Relaxed structures from a DFT study of an In vacancy near the interface of HfO2 on In-terminated InAs(001)

They can include metastable forms and reference structures, such as a clean host or a free molecule. Learned potentials proposed many of the starting structures, and made any amorphous part.

A periodic cell (As40H2Hf42In47O95, charge -1), relaxed in r2SCAN:
226
Lattice="12.2171 0 0 0 12.2171 0 -0.5656 0.4822 28.2393" pbc="T T T"
O 1.049 0.626 0.06
In 5.958 3.269 0.287
In 8.649 6.916 0.406
In 0.253 2.597 0.531
In 9.298 11.888 0.479
In 3.119 5.689 0.643
In 2.897 12.142 0.897
As 7.488 4.869 1.742
As 10.701 7.913 1.684
As 10.435 1.593 1.83
As 4.46 7.754 1.757
As 7.35 10.727 1.781
As 4.585 1.631 1.933
As 1.156 4.619 1.956
As 1.276 10.561 2.14
In 9.046 9.212 3.3
In 11.963 0.073 3.416
In 2.885 3.168 3.357
In 9.062 3.353 3.358
In 5.965 6.31 3.361
In 6.024 0.067 3.48
In 2.856 8.966 3.506
As 10.764 4.963 4.573
As 1.105 7.398 4.675
As 1.343 1.63 4.871
As 7.527 1.715 4.864
As 4.394 4.751 4.859
As 7.531 7.753 4.913
As 4.403 10.727 4.873
As 10.464 10.759 4.935
In 11.981 3.294 6.261
In 9.123 6.104 6.294
In -0.076 9.134 6.272
In 8.984 0.136 6.43
In 5.925 3.206 6.374
In 2.78 6.272 6.356
In 5.977 9.276 6.424
In 2.877 12.294 6.376
As 4.363 1.677 7.885
As 10.566 1.685 7.861
As 1.301 4.723 7.928
As 7.452 4.756 7.876
As 4.389 7.743 7.892
As 10.517 7.736 7.875
As 1.36 10.735 7.869
As 7.485 10.807 7.977
In 9.016 3.22 9.342
In 2.841 3.207 9.438
In 5.913 6.255 9.44
In -0.17 12.281 9.355
In 5.882 12.352 9.403
In 12.026 6.289 9.476
In 9.031 9.212 9.469
In 2.899 9.263 9.451
As 7.462 1.702 10.812
As 1.284 1.64 10.899
As 4.313 4.806 10.986
As 10.426 4.783 10.963
As 7.422 7.755 11.032
As 10.652 10.691 10.963
As 4.432 10.788 10.972
As 1.342 7.814 11.054
In 8.95 12.236 12.191
In 5.993 3.295 12.317
In 11.935 3.175 12.379
In 2.839 12.335 12.379
In 2.805 6.311 12.643
In 8.931 6.257 12.608
In 5.977 9.335 12.609
In -0.016 9.349 12.761
As 4.502 1.664 13.677
As 10.221 1.681 13.732
As 1.244 4.574 14.022
As 7.745 10.778 13.959
As 7.338 4.684 14.136
As 10.578 7.652 14.175
As 4.295 7.954 14.179
As 1.509 11.063 14.245
In 6.022 12.352 15.122
In 3.095 3.159 15.245
In 11.818 0.442 15.324
In 8.527 2.722 15.506
In 11.526 5.538 15.518
In 5.597 6.101 15.495
In 9.442 9.396 15.781
In 3.228 9.734 15.95
O 11.071 10.809 16.048
O 10.068 4.143 16.135
O 3.91 4.916 16.06
O 5.15 10.824 16.228
O 6.686 1.702 16.45
O 2.72 1.711 16.626
O -0.148 2.023 16.793
H 8.167 9.332 16.941
O 9.424 1.708 17.195
O 1.556 9.274 17.318
O 5.603 6.358 17.646
O 10.87 8.379 17.558
O 11.781 5.384 17.693
O 8.422 6.556 17.651
Hf 10.702 3.242 17.841
O 4.113 9.08 17.819
Hf -0.267 10.146 17.751
Hf 1.446 1.714 18.039
Hf 3.848 5.315 18.067
Hf 5.668 10.388 18.187
Hf 5.834 1.838 18.282
O 4.688 3.384 18.296
O 0.775 11.963 18.296
O 2.265 3.941 18.549
Hf 10.228 6.737 18.501
O 7.517 11.421 18.531
O 4.891 12.312 18.498
O 10.106 10.911 18.617
O 2.279 6.565 18.705
Hf 9.069 0.515 18.814
Hf 7.066 6.824 18.997
O 6.89 8.905 19.01
Hf 2.56 8.702 19.095
O 0.1 3.11 19.22
O 9.743 4.62 19.157
O 7.548 2.055 19.274
Hf 0.751 5.183 19.456
O 2.587 1.327 19.695
O 10.018 2.148 19.655
O 0.447 9.634 19.686
Hf 8.623 9.979 19.732
O 2.879 10.623 19.763
O 9.012 7.8 19.854
O 4.346 5.144 20.037
O 11.747 6.893 19.967
O 7.215 5.085 20.057
Hf 3.466 3.25 20.237
O 4.315 7.942 20.181
O 5.315 10.483 20.246
Hf 8.46 3.53 20.335
O 5.041 1.925 20.423
Hf 1.202 11.519 20.432
Hf 4.221 12.158 20.467
O 11.718 12.556 20.58
O 8.985 11.869 20.743
O 2.125 4.921 20.994
Hf 11.523 2.404 21.126
O 1.82 7.884 21.12
O 10.207 9.553 21.244
Hf -0.079 8.439 21.289
O -0.306 4.576 21.405
Hf 3.44 6.533 21.407
O 6.86 7.318 21.453
Hf 5.602 8.927 21.495
O 7.656 9.783 21.69
O 2.63 12.203 21.842
O 1.204 2.551 21.867
O 5.792 12.373 21.9
O 6.962 3.308 22.027
O 9.718 3.26 22.002
O 8.859 5.856 22.029
Hf 8.859 7.965 22.012
Hf 10.549 11.54 22.096
O 0.382 10.478 22.17
O 3.719 2.935 22.281
Hf 6.875 5.326 22.328
O 4.964 5.618 22.486
Hf 5.501 1.983 22.605
O 10.836 7.444 22.64
O 11.163 1.192 22.721
Hf 10.539 5.115 22.84
O 4.224 8.065 22.77
Hf 1.387 4.507 22.905
Hf 2.317 1.488 23.246
O 5.566 10.124 23.228
Hf 7.136 11.429 23.171
O 2.711 5.909 23.309
O 9.009 12.294 23.398
O 0.064 5.648 23.883
Hf 9.82 1.966 24.012
O 8.573 8.088 23.959
O 10.817 10.665 24.041
O 4.087 1.077 24.093
O 6.676 1.066 24.098
O 11.072 3.531 24.169
O 6.779 5.397 24.322
O 1.002 0.456 24.35
O 1.87 3.213 24.356
Hf 4.526 6.179 24.409
Hf 0.696 10.602 24.392
Hf 4.23 9.279 24.558
O 9.788 5.778 24.66
O 0.344 8.598 24.653
O 2.721 10.618 24.71
Hf 10.569 7.83 24.809
O 8.334 3.048 24.858
O 7.748 10.571 24.965
O 5.733 7.843 25.062
O 3.162 7.674 25.224
O 4.108 4.57 25.419
O 10.632 0.969 25.544
Hf 7.448 8.616 25.72
Hf 9.612 11.222 25.682
Hf 11.512 4.807 25.8
Hf 8.219 4.902 25.893
Hf 7 1.831 25.957
O 9.684 9.149 26.03
Hf 3.908 12.271 26.013
Hf 1.313 7.415 26.126
O 5.025 10.433 26.058
Hf 0.366 1.034 26.282
Hf 2.543 3.705 26.289
O 1.338 5.328 26.306
O 11.496 6.832 26.264
O 0.172 11.158 26.299
O 2.456 1.52 26.434
O 8.059 6.796 26.594
O 8.226 0.505 26.661
O 5.283 1.255 26.709
O 0.211 3.108 26.653
O 9.899 4.42 26.906
O 6.861 3.649 26.954
H 2.89 6.952 27.349
O 0.992 8.613 27.582
O 6.914 8.921 27.657
O 10.075 11.156 27.698
O 3.485 11.467 27.85
O 3.422 4.289 28.037
In -0.378 10.035 28.174
In 5.105 9.995 28.231

A periodic cell (As40H2Hf42In47O95, charge -3), relaxed in r2SCAN:
226
Lattice="12.2171 0 0 0 12.2171 0 -0.5656 0.4822 28.2393" pbc="T T T"
O 1.07 0.609 0.028
In 5.68 9.533 0.009
In 12.092 9.222 0.241
In 5.946 3.252 0.334
In 8.671 6.938 0.378
In 0.311 2.574 0.557
In 9.27 11.895 0.56
In 3.12 5.676 0.696
In 2.869 12.084 0.933
As 7.506 4.863 1.735
As 10.692 7.583 1.832
As 4.475 7.748 1.778
As 7.336 10.703 1.815
As 4.552 1.607 1.942
As 10.481 1.585 1.863
As 1.149 4.604 1.986
As 1.261 10.509 2.154
In 9.09 9.162 3.207
In 2.893 3.164 3.347
In 9.096 3.358 3.361
In 5.995 6.298 3.375
In 6.027 0.073 3.455
In 2.861 8.966 3.538
In 12.011 12.263 3.452
As 10.789 4.929 4.642
As 1.141 7.374 4.721
As 1.376 1.616 4.903
As 7.555 1.702 4.861
As 4.419 4.733 4.871
As 7.569 7.755 4.903
As 4.435 10.714 4.887
As 10.467 10.715 4.913
In 11.997 3.257 6.271
In 9.119 6.11 6.285
In -0.075 9.119 6.263
In 5.952 3.187 6.354
In 2.812 6.248 6.362
In 6.008 9.259 6.407
In 2.9 12.271 6.369
In 9.008 12.323 6.396
As 10.582 1.641 7.873
As 4.391 1.656 7.888
As 1.328 4.695 7.946
As 7.474 4.733 7.884
As 4.425 7.729 7.897
As 10.536 7.72 7.888
As 1.378 10.712 7.871
As 7.511 10.791 7.978
In 9.036 3.196 9.326
In -0.147 12.257 9.349
In 2.866 3.187 9.425
In 5.939 6.238 9.43
In 2.924 9.245 9.436
In 5.907 12.337 9.385
In -0.164 6.271 9.461
In 9.052 9.204 9.459
As 7.486 1.683 10.816
As 1.308 1.621 10.899
As 4.339 4.789 10.986
As 10.448 4.766 10.956
As 7.446 7.743 11.034
As 10.675 10.674 10.973
As 4.456 10.774 10.969
As 1.366 7.8 11.054
In 8.98 12.23 12.182
In 6.016 3.281 12.306
In 11.961 3.166 12.363
In 2.865 12.324 12.366
In 8.961 6.248 12.593
In 2.833 6.297 12.627
In 5.994 9.321 12.596
In 0.011 9.339 12.75
As 4.516 1.662 13.677
As 10.242 1.681 13.727
As 1.26 4.573 14.018
As 7.753 10.784 13.952
As 7.347 4.689 14.129
As 10.597 7.654 14.17
As 4.31 7.948 14.178
As 1.534 11.059 14.239
In 6.034 12.355 15.121
In 3.108 3.16 15.239
In 11.847 0.443 15.309
In 8.541 2.742 15.482
In 11.546 5.55 15.511
In 5.608 6.1 15.497
In 9.439 9.422 15.735
In 3.237 9.731 15.94
O 11.094 10.804 16.018
O 10.086 4.158 16.122
O 3.92 4.916 16.065
O 5.154 10.83 16.227
O 6.685 1.707 16.45
O 2.734 1.722 16.631
O -0.138 2.026 16.788
H 8.221 9.321 16.951
O 9.43 1.735 17.167
O 1.564 9.272 17.308
O 5.607 6.367 17.648
O 8.423 6.558 17.645
O 10.894 8.374 17.557
O 11.789 5.389 17.69
Hf -0.262 10.144 17.733
Hf 10.712 3.253 17.83
O 4.114 9.084 17.814
Hf 1.452 1.715 18.038
Hf 3.853 5.323 18.072
Hf 5.66 10.4 18.187
Hf 5.829 1.843 18.277
O 4.694 3.395 18.301
O 0.792 11.965 18.279
Hf 10.232 6.743 18.493
O 7.514 11.429 18.48
O 4.884 12.321 18.503
O 2.272 3.954 18.554
O 10.108 10.914 18.559
O 2.285 6.577 18.702
Hf 9.066 0.521 18.769
Hf 7.072 6.836 18.996
O 6.892 8.918 18.985
O 9.745 4.625 19.146
Hf 2.559 8.715 19.094
O 0.107 3.119 19.209
O 7.549 2.059 19.258
Hf 0.754 5.193 19.456
O 10.02 2.151 19.633
O 2.595 1.339 19.694
O 0.455 9.643 19.671
Hf 8.629 9.986 19.698
O 9.007 7.801 19.841
O 2.888 10.633 19.763
O 7.216 5.092 20.048
O 4.35 5.156 20.04
O 11.747 6.903 19.961
Hf 3.469 3.259 20.247
O 4.316 7.966 20.185
Hf 8.458 3.533 20.32
O 5.327 10.5 20.252
O 5.046 1.933 20.427
Hf 1.205 11.524 20.428
O 11.733 0.362 20.55
Hf 4.228 12.173 20.482
O 9.001 11.866 20.655
O 2.128 4.942 20.993
Hf 11.532 2.415 21.113
O 1.815 7.9 21.11
O 10.211 9.566 21.197
Hf -0.087 8.458 21.283
O -0.306 4.589 21.389
Hf 3.439 6.557 21.406
O 6.855 7.335 21.442
Hf 5.606 8.951 21.511
O 7.664 9.799 21.676
O 1.222 2.574 21.846
O 2.628 12.216 21.84
O 5.784 12.385 21.929
O 6.964 3.318 22.027
O 9.717 3.273 21.977
O 8.846 5.877 22.023
Hf 8.852 7.992 22.003
O 0.374 10.488 22.148
Hf 10.524 11.568 22.057
O 3.734 2.953 22.285
Hf 6.87 5.337 22.324
O 4.961 5.652 22.486
Hf 5.505 1.989 22.629
O 10.824 7.462 22.621
O 11.188 1.205 22.705
Hf 10.534 5.138 22.826
O 4.204 8.094 22.773
Hf 1.382 4.532 22.9
Hf 2.314 1.507 23.249
O 5.574 10.124 23.246
Hf 7.139 11.453 23.246
O 8.959 12.398 23.213
O 2.701 5.937 23.302
O 0.052 5.668 23.867
Hf 9.789 1.988 23.956
O 8.567 8.12 23.951
O 10.744 10.691 23.969
O 4.084 1.087 24.087
O 6.665 1.07 24.146
O 11.056 3.552 24.138
O 1.009 0.468 24.342
O 1.86 3.235 24.343
O 6.769 5.408 24.313
Hf 4.513 6.21 24.412
Hf 0.623 10.618 24.378
O 9.774 5.79 24.641
O 0.312 8.605 24.632
Hf 4.199 9.302 24.571
Hf 10.551 7.837 24.809
O 2.663 10.611 24.751
O 8.321 3.056 24.855
O 7.829 10.626 24.986
O 5.726 7.872 25.059
O 3.148 7.69 25.251
O 4.089 4.591 25.398
O 10.593 1.032 25.51
Hf 7.443 8.67 25.711
Hf 11.497 4.807 25.789
Hf 9.752 11.244 25.817
Hf 8.198 4.92 25.892
Hf 7.035 1.833 26.005
O 5.031 10.461 26.039
Hf 3.905 12.298 26.029
O 9.705 9.145 26.057
Hf 1.275 7.454 26.156
O -0.104 11.203 26.17
Hf 0.342 1.038 26.267
Hf 2.531 3.73 26.288
O 1.32 5.344 26.295
O 11.478 6.831 26.259
O 2.444 1.538 26.401
O 0.19 3.111 26.641
O 8.045 6.826 26.559
O 8.271 0.516 26.718
O 5.294 1.267 26.716
O 9.878 4.444 26.887
O 6.863 3.658 26.967
H 2.789 6.997 27.407
O 0.87 8.689 27.552
O 6.915 8.948 27.64
O 10.066 11.141 27.816
O 3.484 11.477 27.845
O 3.434 4.315 28.013

A periodic cell (As40H2Hf42In47O95, charge -2, net moment 1 μB), relaxed in r2SCAN:
226
Lattice="12.2171 0 0 0 12.2171 0 -0.5656 0.4822 28.2393" pbc="T T T"
O 1.073 0.623 0.046
In 5.665 9.529 0.005
In 5.952 3.256 0.305
In 8.578 6.884 0.406
In 9.302 11.898 0.49
In 0.302 2.596 0.555
In 3.117 5.69 0.659
In 2.908 12.147 0.934
As 10.608 8.026 1.571
As 10.456 1.602 1.826
As 7.478 4.854 1.767
As 4.461 7.755 1.761
As 7.348 10.739 1.775
As 4.573 1.653 1.959
As 1.138 4.645 1.959
As 1.286 10.563 2.16
In 2.868 3.201 3.345
In 9.005 9.239 3.31
In 11.971 0.084 3.429
In 9.087 3.344 3.383
In 5.957 6.316 3.381
In 6.028 0.082 3.457
In 2.857 8.953 3.524
As 10.767 4.95 4.626
As 1.111 7.397 4.706
As 1.357 1.633 4.881
As 7.536 1.71 4.872
As 4.394 4.751 4.876
As 7.534 7.748 4.926
As 4.416 10.724 4.865
As 10.47 10.756 4.936
In 11.991 3.28 6.264
In 9.113 6.111 6.303
In -0.081 9.135 6.275
In 8.995 0.133 6.423
In 5.929 3.203 6.361
In 2.779 6.269 6.36
In 5.975 9.281 6.418
In 2.884 12.287 6.357
As 4.37 1.667 7.883
As 10.574 1.674 7.873
As 1.31 4.711 7.944
As 7.453 4.745 7.886
As 4.397 7.741 7.896
As 10.521 7.735 7.888
As 1.369 10.733 7.868
As 7.493 10.803 7.979
In 9.018 3.213 9.333
In -0.161 12.276 9.349
In 2.847 3.198 9.426
In 5.915 6.252 9.432
In 2.904 9.26 9.442
In 5.886 12.348 9.389
In -0.184 6.282 9.467
In 9.033 9.214 9.464
As 7.469 1.692 10.812
As 1.292 1.632 10.902
As 4.322 4.796 10.985
As 10.431 4.777 10.961
As 7.428 7.75 11.032
As 10.663 10.684 10.966
As 4.438 10.784 10.971
As 1.349 7.809 11.053
In 8.969 12.241 12.177
In 6.003 3.291 12.307
In 11.944 3.175 12.368
In 2.846 12.331 12.371
In 2.815 6.305 12.629
In 8.941 6.256 12.598
In 5.976 9.325 12.596
In -0.008 9.342 12.752
As 4.504 1.667 13.674
As 10.229 1.683 13.732
As 7.739 10.792 13.942
As 1.244 4.578 14.019
As 7.342 4.685 14.132
As 10.577 7.66 14.177
As 4.297 7.951 14.178
As 1.516 11.06 14.243
In 6.021 12.36 15.117
In 3.093 3.161 15.235
In 11.83 0.443 15.314
In 8.531 2.73 15.495
In 11.528 5.548 15.513
In 5.6 6.099 15.488
In 9.413 9.442 15.723
In 3.23 9.737 15.94
O 11.066 10.815 16.041
O 10.072 4.15 16.132
O 3.912 4.916 16.058
O 5.158 10.827 16.225
O 6.686 1.706 16.451
O 2.721 1.717 16.623
O -0.148 2.027 16.79
H 8.209 9.334 16.955
O 9.423 1.718 17.191
O 1.555 9.279 17.313
O 5.603 6.363 17.643
O 8.422 6.557 17.649
O 10.889 8.377 17.57
O 11.782 5.389 17.691
Hf -0.275 10.141 17.741
Hf 10.703 3.247 17.835
O 4.111 9.088 17.814
Hf 1.445 1.717 18.034
Hf 3.848 5.321 18.061
Hf 5.666 10.395 18.182
Hf 5.833 1.843 18.278
O 4.688 3.39 18.294
O 0.777 11.969 18.293
O 2.265 3.948 18.544
Hf 10.229 6.744 18.497
O 7.517 11.427 18.522
O 4.888 12.318 18.495
O 10.108 10.92 18.611
O 2.279 6.572 18.701
Hf 9.069 0.521 18.806
Hf 7.065 6.83 18.992
O 6.889 8.912 19.001
Hf 2.556 8.711 19.088
O 0.1 3.116 19.217
O 9.744 4.623 19.154
O 7.547 2.059 19.272
Hf 0.749 5.188 19.451
O 2.588 1.335 19.691
O 10.018 2.152 19.651
O 0.446 9.642 19.68
Hf 8.624 9.984 19.722
O 9.011 7.807 19.848
O 2.879 10.629 19.76
O 4.345 5.15 20.031
O 11.746 6.897 19.968
O 7.214 5.09 20.05
Hf 3.465 3.257 20.233
O 4.315 7.951 20.174
O 5.315 10.491 20.244
Hf 8.46 3.535 20.33
O 5.04 1.93 20.421
Hf 1.2 11.525 20.422
Hf 4.219 12.165 20.466
O 11.718 12.564 20.576
O 8.986 11.874 20.732
O 2.124 4.929 20.988
Hf 11.522 2.412 21.122
O 1.818 7.894 21.113
O 10.206 9.561 21.236
Hf -0.082 8.447 21.284
O -0.309 4.582 21.401
Hf 3.438 6.543 21.398
O 6.859 7.325 21.444
Hf 5.601 8.934 21.491
O 7.655 9.79 21.683
O 2.627 12.212 21.835
O 1.205 2.559 21.858
O 5.792 12.381 21.897
O 6.96 3.315 22.022
O 9.715 3.269 21.996
O 8.856 5.865 22.023
Hf 8.857 7.974 22.007
Hf 10.545 11.55 22.09
O 0.379 10.485 22.163
O 3.72 2.946 22.276
Hf 6.873 5.333 22.319
O 4.962 5.63 22.475
Hf 5.498 1.989 22.605
O 10.833 7.454 22.634
O 11.16 1.202 22.715
Hf 10.536 5.123 22.838
O 4.219 8.075 22.763
Hf 1.384 4.517 22.898
Hf 2.316 1.498 23.243
O 5.563 10.132 23.223
Hf 7.134 11.438 23.175
O 2.706 5.922 23.298
O 9.003 12.307 23.38
O 0.06 5.655 23.876
Hf 9.815 1.972 24.008
O 8.569 8.099 23.952
O 10.81 10.677 24.036
O 4.088 1.084 24.082
O 6.673 1.073 24.098
O 11.064 3.54 24.167
O 0.996 0.465 24.336
O 1.863 3.223 24.345
O 6.774 5.403 24.31
Hf 4.523 6.193 24.397
Hf 0.691 10.612 24.383
O 0.34 8.607 24.645
Hf 4.228 9.291 24.556
O 9.784 5.791 24.653
O 2.716 10.627 24.702
Hf 10.565 7.84 24.807
O 8.327 3.053 24.851
O 5.734 7.854 25.045
O 7.747 10.584 24.966
O 3.16 7.684 25.22
O 4.106 4.578 25.394
O 10.632 0.978 25.535
Hf 7.444 8.626 25.719
Hf 9.616 11.233 25.691
Hf 11.506 4.815 25.799
Hf 8.21 4.906 25.888
Hf 7 1.837 25.96
O 9.674 9.156 26.024
Hf 3.902 12.278 26.016
Hf 1.313 7.425 26.126
O 5.017 10.443 26.054
Hf 0.372 1.055 26.275
Hf 2.547 3.721 26.281
O 1.334 5.336 26.292
O 11.495 6.841 26.259
O 0.17 11.175 26.285
O 2.456 1.539 26.404
O 8.041 6.799 26.584
O 8.23 0.514 26.66
O 5.281 1.259 26.703
O 0.206 3.118 26.653
O 9.887 4.433 26.894
O 6.857 3.654 26.953
H 2.867 6.951 27.355
O 0.993 8.638 27.566
O 6.883 8.913 27.645
O 10.086 11.173 27.694
O 3.473 11.484 27.848
O 3.434 4.305 28.012
In -0.333 10.092 28.175

A periodic cell (As40H2Hf42In47O95, charge -3), relaxed in r2SCAN:
226
Lattice="12.2171 0 0 0 12.2171 0 -0.5656 0.4822 28.2393" pbc="T T T"
In 0.117 9.478 0.004
In 5.744 9.638 0.019
O 1.038 0.694 0.069
In 5.913 3.293 0.31
In 0.108 2.655 0.444
In 8.623 6.872 0.441
In 9.309 11.917 0.487
In 2.798 6.536 0.791
In 2.906 12.213 0.914
As 10.659 7.934 1.673
As 1.296 4.644 1.811
As 7.408 4.902 1.774
As 7.374 10.797 1.808
As 10.427 1.624 1.861
As 4.562 8.034 1.903
As 4.59 1.659 1.986
As 1.274 10.615 2.112
In 11.843 6.134 3.323
In 2.966 3.237 3.372
In 9.01 3.369 3.381
In 8.93 9.201 3.361
In 6.031 0.122 3.508
In 11.982 0.1 3.451
In 6.024 6.433 3.491
In 2.912 9.233 3.594
As 1.366 1.696 4.846
As 7.507 1.757 4.921
As 4.432 4.801 4.893
As 1.263 7.645 4.883
As 10.44 10.784 4.915
As 10.29 4.922 5.044
As 4.462 10.833 5.006
As 7.725 7.614 5.082
In 11.971 3.292 6.252
In 2.863 0.173 6.419
In 8.986 0.161 6.437
In 2.835 6.226 6.449
In 6.079 9.217 6.353
In 6.023 3.348 6.486
In 11.913 9.154 6.459
As 7.65 5.032 7.694
As 10.263 7.518 7.716
As 10.549 1.713 7.893
As 4.386 1.751 7.904
As 4.428 7.777 7.904
As 1.338 10.766 7.86
As 1.261 4.736 7.96
As 7.493 10.808 7.979
In 8.933 3.354 9.23
In 2.833 3.246 9.444
In 5.978 6.186 9.356
In 11.929 6.394 9.388
In 9.089 9.162 9.381
In 2.896 9.282 9.42
In -0.186 12.307 9.355
In 5.89 12.37 9.37
As 7.478 1.745 10.76
As 1.279 1.658 10.905
As 10.424 4.8 10.933
As 10.643 10.686 10.947
As 4.328 4.837 10.98
As 1.327 7.824 11.02
As 7.418 7.764 10.995
As 4.43 10.806 10.955
In 8.963 12.28 12.118
In 11.917 3.205 12.35
In 5.998 3.302 12.281
In 2.836 12.345 12.356
In 2.795 6.324 12.6
In 8.933 6.277 12.555
In 5.965 9.312 12.552
In -0.017 9.354 12.721
As 4.494 1.682 13.662
As 10.225 1.682 13.724
As 7.706 10.835 13.885
As 1.224 4.601 14.014
As 7.34 4.691 14.121
As 10.559 7.679 14.164
As 4.291 7.952 14.169
As 1.518 11.058 14.234
In 5.993 12.365 15.108
In 3.064 3.164 15.214
In 11.832 0.431 15.291
In 8.522 2.728 15.478
In 11.502 5.563 15.506
In 5.587 6.088 15.475
In 9.355 9.511 15.618
In 3.229 9.725 15.929
O 11.048 10.815 16.044
O 10.066 4.143 16.136
O 3.905 4.901 16.066
O 5.162 10.819 16.23
O 6.672 1.692 16.458
O 2.71 1.719 16.615
O -0.161 2.005 16.794
H 8.254 9.338 16.942
O 9.403 1.71 17.195
O 1.554 9.268 17.313
O 10.912 8.35 17.608
O 11.773 5.375 17.699
O 5.6 6.344 17.65
O 8.418 6.541 17.662
Hf -0.293 10.114 17.727
Hf 10.695 3.231 17.827
O 4.112 9.07 17.815
Hf 1.439 1.701 18.029
Hf 3.85 5.299 18.064
Hf 5.664 10.377 18.18
Hf 5.827 1.822 18.278
O 4.685 3.37 18.308
O 0.775 11.953 18.302
O 2.26 3.929 18.549
Hf 10.226 6.728 18.508
O 7.514 11.412 18.535
O 4.884 12.297 18.5
O 10.107 10.906 18.621
O 2.278 6.553 18.7
Hf 9.066 0.506 18.805
Hf 7.059 6.815 18.995
O 6.895 8.896 18.996
Hf 2.554 8.692 19.079
O 0.092 3.097 19.214
O 9.735 4.598 19.16
O 7.538 2.037 19.279
Hf 0.745 5.165 19.445
O 2.588 1.311 19.683
O 10.014 2.128 19.654
O 0.443 9.624 19.677
Hf 8.624 9.97 19.726
O 2.881 10.603 19.761
O 9.008 7.793 19.865
O 4.34 5.13 20.042
O 11.741 6.867 19.986
O 7.215 5.081 20.069
Hf 3.454 3.233 20.238
O 4.319 7.931 20.186
O 5.316 10.468 20.249
Hf 8.451 3.514 20.33
O 5.03 1.907 20.432
Hf 1.196 11.504 20.409
Hf 4.215 12.141 20.469
O 11.713 12.537 20.59
O 8.986 11.859 20.746
O 2.119 4.917 20.988
Hf 11.514 2.392 21.118
O 1.819 7.877 21.116
O 10.202 9.548 21.243
Hf -0.08 8.43 21.277
O -0.313 4.552 21.402
Hf 3.438 6.523 21.404
O 6.858 7.316 21.467
Hf 5.596 8.918 21.504
O 7.652 9.779 21.696
O 1.207 2.53 21.834
O 2.62 12.186 21.829
O 5.79 12.357 21.903
O 6.95 3.3 22.03
O 9.703 3.255 21.995
O 8.857 5.864 22.04
Hf 8.855 7.97 22.022
Hf 10.55 11.526 22.098
O 0.377 10.454 22.172
O 3.709 2.935 22.279
Hf 6.878 5.316 22.332
O 4.968 5.617 22.486
Hf 5.484 1.97 22.604
O 11.151 1.188 22.718
O 10.838 7.457 22.653
Hf 10.534 5.106 22.83
O 4.214 8.062 22.78
Hf 1.389 4.49 22.89
Hf 2.294 1.468 23.244
O 5.564 10.116 23.241
Hf 7.132 11.424 23.183
O 2.706 5.904 23.304
O 9.012 12.272 23.411
O 0.058 5.64 23.857
Hf 9.816 1.948 24.02
O 8.579 8.086 23.974
O 4.076 1.059 24.067
O 6.678 1.068 24.093
O 10.818 10.636 24.055
O 11.06 3.522 24.152
O 0.975 0.419 24.338
O 1.843 3.181 24.316
O 6.79 5.383 24.329
Hf 4.526 6.158 24.411
Hf 0.696 10.586 24.4
Hf 4.244 9.262 24.574
O 9.794 5.768 24.664
O 0.362 8.578 24.707
O 2.724 10.592 24.713
Hf 10.568 7.826 24.817
O 8.34 3.045 24.86
O 7.742 10.556 24.979
O 5.739 7.83 25.075
O 3.166 7.654 25.255
O 4.101 4.549 25.381
O 10.64 0.95 25.542
Hf 7.452 8.6 25.75
Hf 9.603 11.215 25.691
Hf 11.521 4.798 25.767
Hf 8.222 4.885 25.908
Hf 6.989 1.836 25.963
Hf 3.891 12.252 26.006
Hf 1.333 7.35 26.12
O 9.69 9.14 26.051
O 5.027 10.427 26.067
O 1.334 5.321 26.223
Hf 0.364 0.989 26.314
Hf 2.535 3.672 26.289
O 11.501 6.82 26.267
O 0.207 11.102 26.336
O 2.421 1.471 26.377
O 0.211 3.103 26.621
O 8.067 6.779 26.607
O 8.226 0.513 26.651
O 5.274 1.234 26.678
O 9.926 4.394 26.916
O 6.872 3.647 26.966
H 2.888 6.707 27.415
O 1.015 8.439 27.749
O 6.926 8.916 27.675
O 10.088 11.191 27.685
O 3.472 11.504 27.85
O 3.41 4.037 27.962
